Calculated properties

crystal; case; method; remark; result
gas-phase reaction Cu(Me-amd) → CuH + CH3NC(CH3)NCH2; Me-amd: N,N'-dimethylacetamidinate; r²SCAN+rVV10//PBE0-D3(BJ); "the same calculation in ωB97M-V missed its lab check on main-group barriers; the saddle lies below the separated products"; activation enthalpy at 298 K (one step) 16.1 kJ/mol
5-atom rhodium cluster on the bare (001) face of β-Mo2N; lowest form found, unreacted with the surface; RPBE; "the same calculation in r2SCAN+rVV10 missed its lab check; rests on an intact structure that is metastable against reacting with the surface"; energy to split into adsorbed clusters of 3 and 2 atoms 1.24 eV
hydroxyl-terminated monoclinic HfO2(-111) with 2.3 terminal and 2.3 bridged OH per nm²; "band of the skeletal bend at Hf bonded to five O (mixed with the Hf-O stretch of O bonded to two Hf; skeletal bend at Hf bonded to seven O; the higher in wavenumber of 2 such; one mode per cell) at the reacting site after the step O-H* + Hf(OMe)4 → O-Hf(OMe)3* + MeOH, 1.3 nm² cell"; rev-vdW-DF2; "not checked against measurements; the product may have lower forms"; infrared intensity (per cell, field normal to the surface) 39 km/mol
the reaction Ti(C6H6)2* → Ti(cyclo[CCHCHCHCHCH])(C6H6)* + H* on Al-terminated γ-TiAl(110); -; rev-vdW-DF2; "this method missed its lab check; the barrier may be too low, as DFT didn't follow the whole path"; "activation barrier from the adsorbed reactant 0.73 eV; energy of the transition state relative to the gas-phase reactant 0.00 eV"
bond-breaking step that turns adsorbed SiI2 into adsorbed SiI plus iodine adatom on Ni/Si-terminated NiSi(111); -; RPBE//rev-vdW-DF2; "the saddle has no imaginary mode on a rigid slab; the surface itself rearranges; the barrier may be too low, as DFT didn't follow the whole path"; energy of the transition state relative to the gas-phase reactant -1.79 eV
gas-phase abstraction Ni(EtCp)2 + OH → Ni(cyclo[C(CHCH3)CHCHCHCH])(EtCp) + H2O; -; PBE0-D3(BJ)//ωB97X-D3(BJ); the same calculation in ωB97M-V missed its lab check on transition metals' reaction enthalpies; reaction enthalpy at 298 K -145.1 kJ/mol
the transition state for diffusion of Cl into the Al-terminated RuAl(100) surface; 1.4 Cl atoms/nm², between its most stable site on the surface and that up to 2.15 Å deep; rev-vdW-DF2; the saddle leads to a state with a displaced host atom; "largest displacement of a host atom 2.63 Å; strain energy of the host lattice 5.73 eV"
amorphous In-Ga-Zn-O (In:Ga:Zn = 2:2:1); metal atom (of those within 4 Å) whose 1s level changes most at interstitial H (charge +1); HSE06 ΔSCF on r²SCAN geometries; "not checked against measurements; a learned potential made the glass; without the cell's charged background, about 0.2 eV higher per unit of positive charge; some sites include a lasting rearrangement of the glass"; "core-level Ga 2p binding-energy shift (relative to its element's mean in the defect-free film, mean over 11 sites where that is Ga) 0.41 eV; core-level Ga 2p binding-energy shift (relative to its element's mean in the defect-free film, lowest of 11 sites where that is Ga) -0.11 eV; core-level Ga 2p binding-energy shift (relative to its element's mean in the defect-free film, highest of 11 sites where that is Ga) 0.99 eV; core-level Ga 2p binding-energy shift (relative to its element's mean in the defect-free film, mean over the 8 sites where it's bonded to 4 O) 0.40 eV; core-level Ga 2p binding-energy shift (relative to its element's mean in the defect-free film, mean over the 3 sites where it's bonded to 5 O) 0.43 eV; core-level In 3d binding-energy shift (relative to its element's mean in the defect-free film, mean over 11 sites where that is In) 0.26 eV"